Computed values

Calculations on an additional N atom in a-TaC (in one cell, at the most stable site, with nearby atoms Ta 2.08, Ta 2.15, Ta 2.16, Ta 2.26, Ta 2.39 Å away) with r²SCAN (remark: a learned potential made the glass) yield a Bader atomic charge q(N) of -1.67 e, an approximate partial atomic volume of nitrogen of 1.7 Å3 and a Δr_max over all host atoms (found for C) of 0.18 Å.
With optB86b-vdW on r2SCAN geometries, we obtain for Fe on Ti's site in RuTi in Pm-3m (remark: not checked against measurements) a Fe impurity formation energy, referenced to bulk Fe and bulk Ti of 1.85 eV.
Calculations on Ce on Ga's site in beta-Ga2O3 in C2/m (octahedral Ga site, charge +1, no free-carrier scattering, 1e20 defects/cm³) with HSE06 (partly with r2SCAN force constants) + T-matrix and Boltzmann transport (remark: the same calculation in r2SCAN missed its lab check on dopants that give free carriers; the defect's scattering is probably a little low) yield a mean defect-induced phonon scattering rate at 1.5 THz of 17 ns⁻¹, a mean defect-induced phonon scattering rate at 2 THz of 100 ns⁻¹, a mean defect-induced phonon scattering rate at 3 THz of 110 ns⁻¹, a mean defect-induced phonon scattering rate at 4 THz of 90 ns⁻¹ and a mean defect-induced phonon scattering rate at 6 THz of 86 ns⁻¹.
With PBEsol, we obtain for the band of the Si-O stretch of OH bonded to Si (mixed with the bend of OH bonded to Si; motion of the slab's own bonds; the 2nd highest in wavenumber of 3 such; 3 modes per cell) at the reacting site after the step O-H* + SiPh(OMe)3 → O-SiPh(OMe)2* + MeOH on α-cristobalite SiO2(101) with 4.9 single silanols per nm² (1.6 nm² cell) (remark: another conformer than in r2SCAN+rVV10; the product may have lower forms) a mean length of the bonds involved in the stretch of 1.632 Å.
Calculations on a Rh-for-Si substitution (Rh_Si) in beta-Si3N4 (charge 0, spin 1/2, about Cs symmetry, nucleus: Si with 4 N at 1.69 to 1.74 Å, 3.13 Å from the atom with the most spin, mean of 2 alike) with HSE06 (remark: the isotropic part lacks core polarization) yield an eigenvalue of A(²⁹Si) closest to zero of -18.7 MHz, an intermediate-magnitude principal value of the ²⁹Si hyperfine tensor of -19.1 MHz and a largest-magnitude principal component of A(²⁹Si) of -24.1 MHz.
Calculations on Al on Si's site next to F on O's site in ZrSiO4 in I41/amd (charge -1, spin 1/2, about Cs symmetry, nucleus: O with 1 Si at 1.62 Å and 2 Zr at 2.15 to 2.34 Å, 2.34 Å from the atom with the most spin) with DD-PBE0 on HSE06 geometries yield an a_iso(¹⁷O) of 1.40 MHz, an anisotropic part b of the ¹⁷O hyperfine interaction (A∥ = a_iso + 2b) of -0.64 MHz, a ¹⁷O C_Q of -3.14 MHz and a spin density integrated over the atom's Voronoi cell of 0.010 electrons.
Calculations on Si–Si bond cleavage in the silicon cluster model SiH(SiH3)(OH)-SiH3 by HF2⁻ in the presence of NH4⁺ in aqueous solution (3 further explicit waters, etchant at 1 mol/L, its parts already together, an alternative to the lowest path found, associative path) with LC-ωPBE-D3(BJ)/SMD//B3LYP-D4 (remark: this method missed its lab check) yield a Gibbs free energy of activation ΔG‡ at 25 °C for the greatest climb from the reactants or any previously reached minimum of 97.2 kJ mol⁻¹.
With ωB97X-D3(BJ), we obtain for the transition state of the gas-phase addition Mo((CH3)3CN)2Cl2 + Si2H6 → Mo(SiH3NC(CH3)3)((CH3)3CN)(SiH3)Cl2 (singlet path) a breaking Si-Si bond distance of 2.66 Å, a Mayer bond index of the cleaving Si–Si bond of 0.49, a r(Mo–Si) for the bond being formed of 2.67 Å, a Mayer's bond order for the nascent molybdenum-silicon bond of 0.59, a r(Si–N) for the bond being formed of 2.06 Å and a Mayer's bond order for the nascent silicon-nitrogen bond of 0.53.
With r2SCAN on HSE06 geometries, we obtain for an Al monovacancy next to a Zr-for-Al substitution (V_Al–Zr_Al) in wurtzite AlN in P63mc (charge -1, spin 1/2, about C1 symmetry, nucleus: Zr with 5 N at 1.93 to 2.52 Å, part of the defect, 4.27 Å from the atom with the most spin) a spin density integrated over the atom's Voronoi cell of 0.001 electrons.
With transition-state theory on RPBE with r2SCAN+rVV10's prefactor, we obtain for Sn/Ag(111) (single adatom, B step, triangular microfacet) (remark: the same calculation in r2SCAN+rVV10 missed its lab check on barriers; the adatom is metastable, as it's lower once it enters or rearranges the surface) a Γ_hop per path for step descent at 25 °C of 9700 s⁻¹, a Γ_hop per path for step descent at 100 °C of 410000 s⁻¹, a Γ_hop per path for step descent at 250 °C of 2.9e+07 s⁻¹ and a Γ_hop per path for step descent at 400 °C of 3.1e+08 s⁻¹.
With HSE06 ΔSCF, we obtain for an O atom (bonded to 2 Si at 1.63 to 1.67 Å with an angle of 116°; 3.1 Å from the defect's centre; 0.4 Å into the amorphous SiO2 from the interface) at a Ge dangling bond (backed by two Si and one Ge) (charge +1; 1.8 Å into the Si0.75Ge0.25 from the interface) in a stack of SiO2/Si0.75Ge0.25(001) stack (unstrained substrate) (remark: atoms' shifts narrowly missed their lab check; one small model of the interface; the alloy is an ordered stand-in) an O 1s binding energy shift relative to the average inside the defect-free amorphous SiO2 of -0.85 eV.
Calculations on the NbOI2-type ZrOF2 monolayer (relaxed from a polar start) with PBEsol (remark: not checked against measurements; it has no polar well) yield a cell length along the metal-oxygen chain axis of 3.952 Å, a cell length along the halogen-bridged axis of 6.704 Å, a vertical centre-to-centre distance between the highest and lowest atoms of 2.57 Å and a Δd_M–M, long minus short metal–metal distance across the halogen bridges of 0.000 Å.
Calculations on F at an interstitial site next to a Mg-for-In substitution (F_i–Mg_In) in bixbyite In2O3 (charge -1, spin 1/2, on the In site with 6 O at a mean 2.18 Å, about C1 symmetry, nucleus: In with 6 O at 2.12 to 2.25 Å, 3.52 Å from the atom with the most spin) with r2SCAN on HSE06 geometries (remark: a lower, rearranged state exists) yield a quadrupolar coupling constant C_Q of ¹¹⁵In of 119 MHz and a spin density integrated over the atom's Voronoi cell of -0.001 electrons.
Calculations on Ir(C2H4)2Cp adsorbed on Ir(211) precovered with 7.7 CO per nm² (1.82 nm² cell) with rev-vdW-DF2 yield a net adsorbate charge (Bader partitioning of the electron density) of 0.32 e, a ΔWF on adsorption of -0.92 eV and a highest adsorbate normal-mode frequency (harmonic approximation) of 3189 1/cm.
With harmonic transition-state theory on rev-vdW-DF2, we obtain for the reaction Ru(CH2CHCHCH2)(PhEt)* + O* → Ru(CH2CHCHCH2)* + cyclo[C(CH2CH3)(O)CHCHCHCHCH]* on Ru(0001) precovered with 7.5 O per nm² (1.59 nm² cell, PhEt: ethylbenzene) (remark: this method missed its lab check on clean surfaces' barriers; an adsorbate's ring lies on the surface, and has nearly left its metal; an adsorbed state may be short-lived; the barrier may be far too high, as the path may not begin at the reactant's lowest pose; the barrier may be too low, as DFT didn't follow the whole path; DFT didn't follow the whole path; may be too fast, as any rise to the separated fragments isn't counted) a base-10 logarithm of the per-site forward rate constant in s⁻¹ at 200 °C and unit coverages of -4.6, a base-10 logarithm of the per-site forward rate constant in s⁻¹ at 300 °C and unit coverages of -1.5 and a base-10 logarithm of the per-site forward rate constant in s⁻¹ at 400 °C and unit coverages of 0.6.
Calculations on a Zn atom (bonded to 4 O; 3.82 Å from the defect) at an O vacancy holding one H (charge -1; as H on metal; the missing O was bonded to 3 In; nearest metals In at 1.8 Å, In at 2.1 Å, In at 2.4 Å, In at 3.4 Å and In at 3.6 Å) in a-In-Zn-O (cation ratio In:Zn = 5:1) with LAK on r2SCAN geometries (remark: such values missed their lab check; a learned potential made the glass; it may ionize in a larger cell; metals trap two of the electrons, and in HSE06 such forms are almost never as stable as charge +1) yield a ⁶⁷Zn quadrupole coupling constant (C_Q) of -19.8 MHz.
With RPBE at r2SCAN's lattice, we obtain for Si on Zr's site next to a vacancy of Zr in monoclinic ZrO2 in P21/c (charge -4, C1 symmetry) a mean Si–O distance (defect Si to 2 O neighbours) of 1.594 Å.
With r2SCAN+rVV10, we obtain for a Si atom (in H7NSi3; bonded to 3 H and N) of reacted trisilylamine (split into H8NSi3 (on Hf and O) and H (on Hf)) on bare monoclinic-phase HfO2 (001) substrate (coverage 0.95 per nm²) (remark: the surface is metastable, as it has a lower form; other products may be lower) a bond distance R(Si–H) of 1.48 Å, a bond distance R(Si–N) of 1.76 Å and a vertical offset Δz from the highest non-H atom of the pre-adsorption surface of 3.0 Å.
With PBEsol, we obtain for O diffusion along the (10-12)[1-210] symmetric tilt grain boundary in hcp Ti (remark: the same calculation in r2SCAN missed its lab check; not relaxed in its magnetic state) an energy change on segregation from the lowest-energy site in bulk Ti (negative if energetically favourable) of -0.08 eV.
Calculations on TiO2 (anatase, 16 f.u.) with W on 1 of the Ti sites and N on 2 of the O sites (lowest arrangement found, stress-free) with r2SCAN+rVV10 (remark: this method missed its lab check; these methods wrongly put other TiO2 phases below rutile) yield a relative phase energy E − E(rutile) of -4.1 meV per formula unit.
Calculations on one zirconium atom on an unsupported 1T-PtS2 monolayer with two sulfur vacancies, one on each side, at the closest possible distance (where it lands, in a periodic sheet of 46 atoms) with HSE06+rVV10 on r2SCAN+rVV10 geometries yield an absolute HOMO level on the vacuum scale, atom side of -5.96 eV and a lowest unoccupied eigenvalue aligned to the electrostatic vacuum potential on the atom's side of -4.24 eV.
With B3LYP-D4/C-PCM with no outer waters, we obtain for aqueous [Fe(C6H19N4)(OH)(H2O)2]³⁺ (distorted octahedral, sextet, ligand bound by 3 amine N, protonated at amine N; ligand, in any protonation state: triethylenetetramine) a shortest Fe–N(amine) bond length of 2.170 Å, a longest Fe–N(amine) distance of the ligand of 2.213 Å, a Fe–OH distance of 1.870 Å, a d_min(Fe–OH2) of 2.121 Å and a maximum Fe–O distance to coordinated water of 2.128 Å.
Calculations on the removal of one surface atom as CCl4(g) on diamond(100)-(2×1), with one H on each dimer atom, after replacing 7.9 H per nm² by Cl (1.01 nm² cell) with HSE06//r2SCAN+rVV10 (remark: not checked against measurements; an upper bound) yield an E_removal (easiest site found, any ligands from the surface) of 9.01 eV.
Calculations on the gas-phase dissociation Mn(OH)(hfac) → Mn(OH) + hfac (hfac: hexafluoroacetylacetonato) with r2SCAN-D4//ωB97X-D3(BJ) (remark: not checked against measurements) yield a bond dissociation energy at 0 K of 4.58 eV.
With rev-vdW-DF2 on r2SCAN+rVV10 geometries, we obtain for the reaction Al-O + NH3 → Al-NH2 + H-O of one molecule with one Al-O bond in amorphous-phase Al3O3N (at one 1.98 Å bond picked as typical, with the attacked Al bonded to 3 O and 2 N, and the leaving O to 3 Al at angles of 88° and 123° to the bond) (remark: barely checked against measurements; a learned potential made the glass; other bonds change too; probably about 0.2 eV too low, to judge by coupled cluster on molecules; the search is unsure in glasses with a metal; next to no barrier is left with zero-point energy) an E_TS − E(lowest state of the molecule beside the bond) of 0.04 eV.
With harmonic transition-state theory on RPBE//rev-vdW-DF2, we obtain for AlCl3* → AlCl2* + Cl* on Al3Ti(110), Al-terminated, 8.6 CH3 nm⁻² precoverage (1.4 nm² cell) (remark: the surface itself rearranges; the layer rearranges into a lower form than its reference; an adsorbed state may be short-lived; the layer has a lower arrangement that the search missed; the barrier may be far too high, as the path may not begin at the reactant's lowest pose; counts from the reactant's rearranged layer; the top may be too high, as its layer is in a higher form than the reactant's; the layer is metastable; only an estimate, as no saddle converged; may be too fast, as any rise to the separated fragments isn't counted; the reactant is unbound in this method, so this means little) a decadic logarithm of the forward rate coefficient in s⁻¹ at 200 °C of -24.4, a decadic logarithm of the forward rate coefficient in s⁻¹ at 300 °C of -18.2 and a decadic logarithm of the forward rate coefficient in s⁻¹ at 400 °C of -13.7.
Calculations on C interstitial near the interface of SiO2 on the (0001) and (000-1) faces of 4H-SiC, model 3 (4.9 Å into the amorphous SiO2 from interface 1, the Si face, (0001), of 4H-SiC against SiO2, bonded to 1 O + 1 Si at charge +2, bonded to 1 O + 2 Si at charge -1) with HSE06 (remark: one site in one model; includes a wider rearrangement of the stack; the defect moves or rebonds away from this site; not converged with the cell's size; its depth differs with its charge; this method missed its lab check) yield a U_eff = E(q+1) + E(q−1) − 2E(q) at q = +1 of -0.49 eV.
Calculations on Al(C2H5)2(acac) adsorbed on Al/Cu-terminated θ-CuAl2(101) (acac: acetylacetonate) with rev-vdW-DF2 (remark: this method missed its lab check on binding energies) yield a Gibbs adsorption energy within the harmonic approximation at 200 °C and 10 Pa of 0.35 eV, a Gibbs adsorption energy within the harmonic approximation at 300 °C and 10 Pa of 0.68 eV and a Gibbs adsorption energy within the harmonic approximation at 400 °C and 10 Pa of 1.01 eV.
Calculations on the reaction SiH2Cl* → SiHCl* + H* (decomposition of an adsorbed fragment; the group's H moves to a surface Si atom that is two bonds from its site) at the two atoms of one dimer (Si-SiH2Cl and Si-Cl) on otherwise clean Si(001)-2×1, strained by +1.5% in its plane (2.44 nm² cell) with r2SCAN+rVV10 (remark: not checked against measurements; a bare dimer is flat rather than buckled in some state; a ligand bridges two atoms, which the equation doesn't show; a state may be no true minimum; its electronic state is in doubt; on this stretched face a flat dimer may be lower; the reference surface relaxed to a lower form) yield an E_rxn of 0.15 eV.
Calculations on a Ba-for-Ga substitution (Ba_Ga) in zinc-blende GaP with DD-RSH-CAM (remark: not converged with the cell's size; this method missed its lab check) yield a (0/1+) level relative to the valence band maximum of 0.63 eV and a (0/1+) level's depth below the conduction band minimum of 1.68 eV.
With RPBE on rescaled r2SCAN geometries, we obtain for the Ti-O pair (Ti on Al's site and interstitial O) in RuAl in Pm-3m (CsCl type structure, 108-site supercell, 4.52 Å apart, sharing no host neighbours, O beside 2 Al and 1 Ru) (remark: not checked against measurements) an E_b (positive if bound) of 0.011 eV.
With HSE06, we obtain for the arsenic vacancy with 2 added hydrogen atoms near the interface of Al2O3 on Ga-terminated GaAs(001) (1.7 Å into the GaAs from interface 1, the upper cation-terminated (001) face of GaAs against Al2O3) (remark: one site in one model) a M_tot (spin) for charge state -2 of 1 μB and a Hirshfeld spin moment of the Ga atom carrying the most spin, charge state -2 of 0.18 μB.